Crystal; Space group; System; Functional; Remark; Result
AlSe; -; 2D form, -1% in-plane biaxial strain; HSE06@PBE; -; calculated smallest direct gap 3.443 eV
Ca4TeSF4; Cmmm; uniaxial [010] strain of -1.2%; HSE06 hybrid DFT; -; "calculated smallest direct gap 3.641 eV; median optical transition energy 6.845 eV"
rhombohedral MoLu6O12; R-3; -; rMS-RPBEl; -; calculated smallest direct gap 2.382 eV
CsH3Cu2S2O10; C2/m; -; B3PW91; doubtful: the k-points may have missed a band edge, or a crossing of bands; calculated smallest direct gap 0.936 eV
CaCsI3; Cmcm; at the lattice parameters of CsPbI3; optB88-vdW; -; calculated smallest direct gap 3.589 eV
SnTl2F2Cl4; C2/m; (001) in-plane biaxial strain of -2%; HSE06 hybrid DFT; -; calculated smallest direct gap 4.462 eV
MgNa2SiS4; I-42m; at the lattice parameters of Na2MgGeS4; HSE06 hybrid DFT; -; "calculated smallest direct gap 4.534 eV; harmonic average of the effective mass of holes over crystal directions 1.001 mₑ"
PbBi2O5; Cmc21; -; HSE06 hybrid DFT; -; "calculated smallest direct gap 2.428 eV; median optical transition energy 7.163 eV"